Calculated properties

Compound; Symmetry; Case; Functional; Remark; Result
orthorhombic ordered Ge0.5Si0.5O2; C2221, #20; neutral V_O (site 1 of 2), calculated in a cell of 24 atoms; GGA-PBEsol; -; "calculated largest gap near E_F 4.329 eV; calculated E_LUMO − E_HOMO 4.329 eV"
orthorhombic BiCrS2Br2; Pmm2, #25; nanosheet, layer number N = 1; DFT-LDA; -; "DOS near E_F (about ±0.2 eV) 0.264 states/eV per atom; spin polarization near E_F 99.99 %; largest on-site spin moment 3.333 μ_B"
orthorhombic PtPdSi2; Pmn21, #31; (100) surface, 5.3 Å thick; rev-vdW-DF2; -; DOS near E_F (about ±0.2 eV) 0.442 states/eV per atom
Ta4BC; I422; -; TPSS; doubtful: it includes the strain energy of another functional's geometry; alloy formation enthalpy from the I4/mcm parent compounds Ta2B and Ta2C -2.458 meV/atom